rhombohedral Cr$_{2}$Ta$_{3}$ (space group R$\bar{3}$m, #166) / GGA-PBEsol / minimum optical phonon frequency ω$_{min}$ at the Γ point (imaginary modes negative) 141.8 cm⁻¹
tetragonal Pb$_{3}$S$_{2}$Se (space group I4/mmm, #139) / HSE12 / calculated E$_{g}$^dir 0.974 eV
tetragonal GeSiSn$_{2}$ (space group I$\bar{4}$2d, #122) / GGA-PBEsol / mean atomic volume 27.8 Å³ per atom
cubic AlBa$_{2}$O$_{6}$Ta (space group Fm$\bar{3}$m, #225), at 10 GPa / DFT-LDA / calculated E$_{g}$^dir 3.684 eV
rhombohedral F$_{6}$FrRh (space group R$\bar{3}$, #148) / r²SCAN+rVV10 / maximum atom-resolved spin moment 1.117 μ_B
BaCaMg (space group P4/nmm) / PET-OMAD-S (machine-learned potential) / elastic constant C$_{44}$ 12.37 GPa / Poisson's ratio (Voigt–Reuss–Hill average) 0.244 / longitudinal acoustic velocity (polycrystalline average) 3.055 km/s / polycrystalline transverse sound velocity 1.777 km/s / Debye characteristic temperature from elastic data 172.4 K
cubic CuGaMgRh (space group F$\bar{4}$3m, #216) / HSE12s / mean atomic volume 14.0 Å³ per atom
LiZrPtIn (space group F-43m) / r²SCAN / CBM effective mass 1.29 mₑ
orthorhombic CdGeO$_{4}$Pb (space group Pmc2$_{1}$, #26), under biaxial strain of +1.6% in the (100) plane, other dimensions fixed / HSE (remark: doubtful) / calculated energy band gap 0.26 eV
trigonal Pb$_{2}$Si$_{3}$Sn$_{3}$ (space group P3m1, #156) / PET-OMat-S (machine-learned potential) / elastic constant C$_{44}$ 20.98 GPa / Poisson's ratio (Voigt–Reuss–Hill average) 0.258 / longitudinal acoustic velocity (polycrystalline average) 3.633 km/s / polycrystalline transverse sound velocity 2.076 km/s / Debye characteristic temperature from elastic data 217.2 K
rhombohedral Ag$_{6}$O$_{6}$Te (space group R$\bar{3}$, #148) / SevenNet-0 (machine-learned potential) (remark: doubtful: it relaxed to a cell whose proportions differ from the given one's by over 8%; without LO-TO splitting) / ω$_{max}$(Γ) 524 cm⁻¹
hexagonal CrO$_{2}$Sn (space group P6$_{3}$/mmc, #194), +1.5% biaxial strain parallel to (11$\bar{2}$0) / PBEsol+DMFT / largest persistent d-electron local moment in the paramagnet 2.944 μ_B / maximum equal-time d-shell moment 3.081 μ_B
Al5P4Sb (space group Imm2) / GFN1-xTB (tight binding) / mean atomic volume 22.0 Å³ per atom
rhombohedral As$_{2}$In$_{7}$Sb$_{5}$ (space group R3m, #160) / r²SCAN / mean atomic volume 33.3 Å³ per atom
BaLaPd2P2 (space group P-3m1) / HSE / formation enthalpy -1.34 eV/atom
CaPd2PAs (space group I4mm) / r²SCAN+rVV10 / electronic density of states near the Fermi level (within about 0.2 eV) 0.365 states/eV per atom